Simulation summary

According to G0W0+BSE, rubidium iodate in R3m (keeping the CsIO3 lattice) has a binding energy of the lowest direct exciton of 1.102 eV, an energy of the lowest bright exciton of 4.203 eV and a refractive index at 589 nm with excitons of 1.815.
At the HSE06+BSE level, ordered In0.5Al0.5Cl3 in C2 (under biaxial strain of +1% in the (001) plane, other dimensions fixed) shows a binding energy of the lowest direct exciton of 1.324 eV, an energy of the lowest bright exciton of 4.192 eV and a refractive index at 589 nm with excitons of 1.938.
According to HSE06+BSE, Sc2ZnO4 (scandium zinc oxide) in R3m (at a pressure of 4 GPa) has a binding energy of the lowest direct exciton of 0.398 eV, an energy of the lowest bright exciton of 4.427 eV and a refractive index at 589 nm with excitons of 2.102.
At the HSE06+BSE level, orthorhombic tridymite (silica) in C222_1 (-3% [001] uniaxial strain) shows a binding energy of the lowest direct exciton of 1.298 eV and a refractive index at 589 nm with excitons of 1.539. Measurements on unstrained SiO2 (amorphous, fused silica glass) find a refractive index of 1.458 (at 589 nm). Measurements on unstrained SiO2 (α-quartz, P3121) find an exciton binding energy of 0.6 eV (single crystal, approximate, absorption edge minus first exciton peak).